| compound | space group | theory | result |
|---|---|---|---|
| Pd3Hg | I4/mmm | r²SCAN+rVV10 | mass per unit volume 13.61 g/cm^3; atomization energy per atom 3.71 eV/atom; DOS(EF) 0.56 per eV per atom |
| Lu4SnCN2 | P3m1 | DFT (PBE) | mass per unit volume 10.43 g/cm^3; E_compound − E_competing phases 52 meV atom⁻¹; atomization energy per atom 5.89 eV/atom; DOS(EF) 0.16 per eV per atom |